First-principles data

H2F3⁻ attack in water that cleaves the Si–O bond of Si(OH)3-OGe(OH)3 (a molecular model of SiGe oxide), with 3 extra explicit water molecules and 1 M etchant, via an associative route
functional: ωB97M-V/C-PCM//B3LYP-D4
remark: this method missed its lab check
Gibbs free energy barrier at 25 °C (largest rise from the reactants or any preceding minimum): 43.4 kJ/mol
log10 of the Eyring rate constant per bond (s⁻¹) at 25 °C and 1 M etchant: 5.2

the aqueous cleavage of the Si-N bond of Si(NHSiH3)3-NH2 (a cluster model of silicon nitride) by water (helped by H2PO4⁻), 3 further explicit waters, etchant at 1 mol/L, an alternative to the lowest path found, associative path
functional: PBE0-D3(BJ)/SMD//B3LYP-D4
remark: this method missed its lab check; ωB97M-V's Si-N barriers are far below those from measured etch rates
Gibbs free energy barrier at 25 °C (largest rise from the reactants or any preceding minimum): 52.4 kJ/mol